At the PBE0-D3(BJ)//ωB97X-D3(BJ) level, gaseous CoF(CO) (name: carbonylfluorocobalt) (remark: not checked against measurements) shows a vertical ionization energy of 9.39 eV, an adiabatic ionization energy of 8.86 eV and an adiabatic electron affinity of 1.44 eV.

According to ωB97M-V//ωB97X-D3(BJ), gaseous Pd(OAc) (name: (acetato)palladium) (remark: not checked against measurements; spin-contaminated; lacks the spin-orbit correction) has a vertical ionization energy of 9.15 eV.

At the PBE0-D3(BJ)//ωB97X-D3(BJ) level, gaseous SnF(OH) (name: fluoro(hydroxo)tin) (remark: not checked against measurements) shows a vertical ionization energy of 10.50 eV, an adiabatic ionization energy of 10.09 eV, a vertical electron affinity of 0.64 eV, an adiabatic electron affinity of 0.82 eV and an anion vertical detachment energy of 0.93 eV.

According to B2GP-PLYP-D3(BJ)//ωB97X-D3(BJ), gaseous MnI(CO) (name: carbonyliodomanganese) (remark: not checked against measurements; spin-contaminated) has a vertical ionization energy of 7.19 eV, an adiabatic ionization energy of 6.71 eV and an adiabatic electron affinity of 1.19 eV.